With DFT-r2SCAN, we obtain for Fr3LaF6 (I4/m) a formation enthalpy of -3.46 eV atom⁻¹.

With DD-PBE0, we obtain for rhombohedral perovskite AlLaO3 (+2% [11-20] uniaxial strain, lateral dimensions fixed) a computed smallest valence-to-conduction band gap at the same k-point of 5.575 eV. Measurements on unstrained AlLaO3 (perovskite, R-3c) find a band gap of 5.6 eV.

With DFT-HSE06, we obtain for CaLa2Zn (P4/mmm, tetragonal) a density of states within about 0.4 eV of the Fermi energy of 0.789 states/eV per atom.

With DFT-PBEsol, we obtain for AlB2Ga2P5 (Imm2, orthorhombic) a Voigt–Reuss–Hill shear modulus of 72.65 GPa, a Young's modulus E in the Hill approximation of 177.6 GPa, a maximum phonon frequency at Γ (simulation cell) of 692.5 cm⁻¹, a ΔE_mix vs. Imm2 Al3B2P5 and Imm2 Ga3B2P5 of -2.696 meV per atom, an isotropic Poisson ratio (VRH) of 0.222 and an empirical Vickers hardness estimate of 10.97 GPa.